## K2MgCdAs2 (P-4m2)
WC results
formation enthalpy: -0.56 eV per atom

## W$_3$C$_2$ (R$\bar{3}$c)
PBEsol results
formation enthalpy: -0.01 eV per atom

## MgTiRhIn (F$\bar{4}$3m)
PET-OMAD-S+D3(BJ) (machine-learned potential) results
formation enthalpy: -0.42 eV per atom

## LuSc$_2$InN (P4/mmm)
PET-MAD-S 1.6 (machine-learned potential) results
formation enthalpy: -1.25 eV per atom

## Mg$_3$AuZn$_2$ (P4/mmm)
r²SCAN results
formation enthalpy: -0.25 eV per atom

## Mo$_2$ZnC (P$\bar{6}$m2)
mBEEF results
formation enthalpy: 0.10 eV per atom

## Ca$_2$PdPtH$_8$ (C2/m)
BLYP results
formation enthalpy: -0.43 eV per atom

## Au$_3$VSSe$_3$ (R3m)
r²SCAN results
formation enthalpy: -0.29 eV per atom

## YGa3Al2 (P-3m1)
WC results
formation enthalpy: -0.35 eV per atom

## CsRb$_2$Na$_3$Sb$_2$ (R$\bar{3}$m)
revTPSS results
formation enthalpy: -0.40 eV per atom

## Ta3Ir (Pm-3n)
HSE06 results
remark: doubtful: it includes the strain energy of another functional's geometry
formation enthalpy: -0.62 eV per atom

## AgScZr$_2$ (Pmm2)
LDA results
formation enthalpy: -0.13 eV per atom

## Na$_3$Cu$_2$AuC$_6$ (C2/m)
PBEsol results
formation enthalpy: 0.38 eV per atom

## MgTaZn$_2$ (Fm$\bar{3}$m)
r²SCAN results
formation enthalpy: 0.22 eV per atom

## Ni$_5$Sb (Cmmm)
HSE06 results
formation enthalpy: 0.00 eV per atom

## WZr$_2$S$_3$Se$_3$ (P3m1)
HSE06 results
remark: doubtful: it includes the strain energy of another functional's geometry
formation enthalpy: -1.14 eV per atom

## Ga$_5$Al$_3$N$_6$As$_2$ (P3m1)
PBEsol results
formation enthalpy: -0.48 eV per atom

## Na$_2$HOCl (P2$_1$/m)
r2SCAN+D3(BJ) results
remark: doubtful: it includes the strain energy of another functional's geometry
formation enthalpy: -1.75 eV per atom

## BaAu$_2$SiSe$_4$ (I222)
optB88-vdW results
remark: doubtful: it includes the strain energy of another functional's geometry
formation enthalpy: -0.74 eV per atom

## HfScCu (I4mm)
HSE06 results
remark: doubtful: it includes the strain energy of another functional's geometry
formation enthalpy: -0.06 eV per atom

## CaZnLaAg (P4mm)
PET-OMat-S (machine-learned potential) results
formation enthalpy: -0.30 eV per atom

## V$_2$WO$_8$ (Cm)
PBEsol results
formation enthalpy: -2.27 eV per atom

## SnC$_5$Si$_2$ (I$\bar{4}$)
HSE06 results
remark: doubtful: it includes the strain energy of another functional's geometry
formation enthalpy: 0.52 eV per atom

## HfTiZr2S6Se2 (Cm)
r²SCAN results
remark: doubtful: it includes the strain energy of another functional's geometry
formation enthalpy: -1.66 eV per atom